substrate-free 1L 2H-WS<sub>2</sub> with one Ru adatom
functional: HSE
remark: such sites, shapes and spins missed their lab check
out-of-plane height of Ru above the monolayer's outer atomic plane in the 0 charge state: 1.23 Å
net atomic charge of Ru from Bader analysis, charge state 0: 0.32 e
total magnetic moment (spin only) in charge state -1: 1 μ_B
distance from Ru to the nearest S atom, charge state q = -1: 2.19 Å
out-of-plane height of Ru above the monolayer's outer atomic plane in the -1 charge state: 1.13 Å
net atomic charge of Ru from Bader analysis, charge state -1: 0.17 e